[transition-state theory with Eckart tunneling on ωB97M-V//ωB97X-D3(BJ)] gas-phase reaction Mo(cyclo[CH2CHCHCHCHCHCH])(CO)2 + Si(OH)(CH3)(OSiH3)2 → MoH(cyclo[CH2CHCHCHCHCHCH])(OSi(CH3)(OSiH3)2)(CO)2, second reactant: a molecular model of a silanol beside a methyl; surface modeled: a low-k organosilicate (remark: not checked against measurements): log₁₀ reaction probability per collision (100 °C, high-pressure limit) = -7.1, log₁₀ reaction probability per collision (200 °C, high-pressure limit) = -7.2, log₁₀ reaction probability per collision (300 °C, high-pressure limit) = -7.3, log₁₀ reaction probability per collision (400 °C, high-pressure limit) = -7.3
[transition-state theory with Eckart tunneling on ωB97M-V//ωB97X-D3(BJ)] the gas-phase protolysis Ru(C2H5)Cp(CO)2 + PH3 → Ru(C2H5)(PH2)(CO)2 + CpH (remark: this method missed its lab check on rates): log₁₀ reaction probability per collision (100 °C, high-pressure limit) = -26.9, log₁₀ reaction probability per collision (200 °C, high-pressure limit) = -22.2, log₁₀ reaction probability per collision (300 °C, high-pressure limit) = -19.1, log₁₀ reaction probability per collision (400 °C, high-pressure limit) = -16.9